First-principles data

When the reaction Ti(cyclo[CCHCHCHCH])Cl3* → TiCl3* + cyclo[CCHCHCHCH]* on Si-terminated C54-TiSi2(111) is calculated with rev-vdW-DF2, the dTS(Ti-C), breaking bond is 3.08 Å, the ν‡ (magnitude of the imaginary frequency, fixed slab) is 25 cm⁻¹, the Bader charge on the adsorbate in the transition state (net) is -1.12 e and the E_ZPE(TS) − E_ZPE(IS) is -0.07 eV.
When the conversion of adsorbed Ti(CH3)Cl3 and adsorbed hydrogen into adsorbed TiCl3 and adsorbed CH4 on N/Ti-terminated TiN(100) is calculated with rev-vdW-DF2, the dTS(Ti-C), breaking bond is 2.25 Å, the C–H distance in the transition state, forming bond is 1.47 Å, the ν‡ (magnitude of the imaginary frequency, fixed slab) is 935 cm⁻¹, the Bader charge on the adsorbate in the transition state (net) is -0.77 e and the E_ZPE(TS) − E_ZPE(IS) is 0.02 eV.